## V₅Se₄ in I4/m, Sb on the vanadium site (12-fold site), 1 in 15
GGA-PBEsol results
density of electronic states g(E) within roughly 0.4 eV on either side of the Fermi level: 0.861 states/eV per atom

## CrAl8 in I4/mmm, neutral Al vacancy (next to 10 Al and 2 Cr), 27-atom cell
r²SCAN results
density of electronic states g(E) within roughly 0.4 eV on either side of the Fermi level: 0.429 states/eV per atom
maximum local spin moment: 3.174 Bohr magnetons

## TiWPt2Al4 in Pmm2
AM05 results
density of electronic states g(E) within roughly 0.4 eV on either side of the Fermi level: 0.562 states/eV per atom

## Co₈Si in I4/mmm, Zn on the Co site (next to 11 Co and 1 Si), 1 in 24
r²SCAN results
density of electronic states g(E) within roughly 0.4 eV on either side of the Fermi level: 0.749 states/eV per atom
spin polarization ratio near the Fermi energy: -60.75 %
total magnetic moment per cell: 39.42 Bohr magnetons
maximum local spin moment: 1.846 Bohr magnetons

## W₂MoCo₃ in Pmm2
optB88-vdW results
density of electronic states g(E) within roughly 0.4 eV on either side of the Fermi level: 1.198 states/eV per atom

## Co₃Al₃Si in R3̄m, As on the Si site, 1 in 4
v2-sregTM results
density of electronic states g(E) within roughly 0.4 eV on either side of the Fermi level: 0.443 states/eV per atom
spin polarization ratio near the Fermi energy: 8.10 %
maximum local spin moment: 0.483 Bohr magnetons

## Zn₂Ga₃Al₆ in R3̄m, neutral Al vacancy (next to 9 Al and 3 Zn), 44-atom cell
TASK results
density of electronic states g(E) within roughly 0.4 eV on either side of the Fermi level: 0.318 states/eV per atom

## Ca₂PdZn₄Si₃ in P4̄m2
HSEsol results
density of electronic states g(E) within roughly 0.4 eV on either side of the Fermi level: 0.247 states/eV per atom

## Sr2Ag4ZnAl3 in P-4m2, neutral Sr vacancy, 40-atom cell
GGA-PBEsol results
density of electronic states g(E) within roughly 0.4 eV on either side of the Fermi level: 0.544 states/eV per atom

## Ga3Al5N7As in Cm
HISS results
density of electronic states g(E) within roughly 0.4 eV on either side of the Fermi level: 0.006 states/eV per atom

## V₅S₄ in I4/m
rev-vdW-DF2 results
density of electronic states g(E) within roughly 0.4 eV on either side of the Fermi level: 0.654 states/eV per atom

## titanium monotelluride (TiTe) in P4/nmm, neutral Ti vacancy, 32-atom cell
rVV10 results
density of electronic states g(E) within roughly 0.4 eV on either side of the Fermi level: 0.669 states/eV per atom

## TaVMo₆ in P4/mmm, neutral vanadium-on-Mo antisite defect (site 2 of 3), 32-atom cell
GGA-PBEsol results
density of electronic states g(E) within roughly 0.4 eV on either side of the Fermi level: 0.555 states/eV per atom

## D03 Fe₃Ga, Ni on the Fe site (next to 8 Fe), 1 in 24
r²SCAN results
density of electronic states g(E) within roughly 0.4 eV on either side of the Fermi level: 0.791 states/eV per atom
spin polarization ratio near the Fermi energy: -57.66 %
total magnetic moment per cell: 59.31 Bohr magnetons
maximum local spin moment: 2.743 Bohr magnetons

## Ba₂PtSi in R3m, neutral Pt vacancy, 28-atom cell
r²SCAN results
density of electronic states g(E) within roughly 0.4 eV on either side of the Fermi level: 0.740 states/eV per atom

## Cu₆ZnGa in P6̄m2
BEEF-vdW results
density of electronic states g(E) within roughly 0.4 eV on either side of the Fermi level: 0.290 states/eV per atom

## ordered Sn₀.₂₅Ge₀.₃₁₂₅Si₀.₄₃₇₅ in Cm, Pb on the Si site (site 1 of 7), 1 in 14
HSE12 results
density of electronic states g(E) within roughly 0.4 eV on either side of the Fermi level: 0.024 states/eV per atom

## Ba₂IrO₄ in I4/mmm
HSEsol results
density of electronic states g(E) within roughly 0.4 eV on either side of the Fermi level: 0.360 states/eV per atom

## BaMgAg in Fmmm
LDA results
density of electronic states g(E) within roughly 0.4 eV on either side of the Fermi level: 0.710 states/eV per atom

## Ru7IrSi8 in Fmmm
r²SCAN results
remark: doubtful
density of electronic states g(E) within roughly 0.4 eV on either side of the Fermi level: 0.344 states/eV per atom

## AuCu₂In in I4̄m2
r²SCAN+SOC results
density of electronic states g(E) within roughly 0.4 eV on either side of the Fermi level: 0.281 states/eV per atom

## V₂CrMn in Fm3̄m, neutral N interstitial defect, 32-atom cell
MS-PBEl results
density of electronic states g(E) within roughly 0.4 eV on either side of the Fermi level: 0.638 states/eV per atom

## AgCuPS₄ in I4̄
r²SCAN results
density of electronic states g(E) within roughly 0.4 eV on either side of the Fermi level: 0.554 states/eV per atom

## BaGaP₂O₈ in C2/m, Se on the P site, 1 in 8
GGA-PBEsol results
remark: doubtful: the average over energy may be far from the value at the Fermi level itself, and can even change the other way
density of electronic states g(E) within roughly 0.4 eV on either side of the Fermi level: 0.596 states/eV per atom

## Pt₃Ag₂ in P1
MS-B86bl results
density of electronic states g(E) within roughly 0.4 eV on either side of the Fermi level: 0.862 states/eV per atom

## Nb4W2Co8CuAg in Fmmm
BEEF-vdW results
density of electronic states g(E) within roughly 0.4 eV on either side of the Fermi level: 0.942 states/eV per atom

## Sr₅As₃ in P6₃/mcm, Ca on the Sr site (3-fold site), 1 in 20
r²SCAN+SOC results
density of electronic states g(E) within roughly 0.4 eV on either side of the Fermi level: 0.245 states/eV per atom

## CdI2-type zirconium ditelluride, Pt on the Zr site, 1 in 9
LDA results
remark: doubtful
density of electronic states g(E) within roughly 0.4 eV on either side of the Fermi level: 0.350 states/eV per atom

## Ag₂In in Pnma
GGA-PBEsol results
density of electronic states g(E) within roughly 0.4 eV on either side of the Fermi level: 0.284 states/eV per atom

## Co4Pd3Ni3 in Cm, Fe substituting for Ni (next to 5 Co, 4 Ni and 3 Pd), 1 in 9
GGA-PBEsol results
density of electronic states g(E) within roughly 0.4 eV on either side of the Fermi level: 1.094 states/eV per atom
spin polarization ratio near the Fermi energy: -68.40 %
total magnetic moment per cell: 32.66 Bohr magnetons
maximum local spin moment: 2.854 Bohr magnetons

## SrCuGa2Al in I-4m2, Au substituting for Cu, 1 in 5
GGA-PBEsol results
density of electronic states g(E) within roughly 0.4 eV on either side of the Fermi level: 0.367 states/eV per atom

## AgIn₃Sn₂S₈ in R3m, Br on the S site (next to 1 Ag, 2 In and 1 Sn), 1 in 16
GGA-PBEsol results
density of electronic states g(E) within roughly 0.4 eV on either side of the Fermi level: 0.103 states/eV per atom